We ran PET-OMat-S (machine-learned potential) on FeSiTi (P6<sub>3</sub>/mmc) and found that its bulk modulus is 158 GPa.